Computed values

crystal, space group, system, functional, result
Pb2SeS, P4/mmm, -, SCAN, polycrystalline shear modulus in the Voigt-Reuss-Hill approximation 31.23 GPa; E_Hill 79.25 GPa; ν_VRH 0.269; longitudinal wave speed cL in a polycrystal 3.548 km/s; polycrystalline transverse sound velocity 1.995 km/s; Debye temperature from elastic wave velocities 218.2 K
Fe2Pt3Ni, P2/m, "(001) surface, 19.8 Å film", RPBE, calculated VBM–CBM gap 0.00 eV